{"compound": "ordered ZrTe1.25S0.75", "space_group": "Cm", "method": "r²SCAN", "remark": "doubtful: it includes the strain energy of another functional's geometry", "enthalpy of mixing ΔH_mix from the P63mc end members ZrTe2 and ZrS2 [meV atom⁻¹]": 15.84}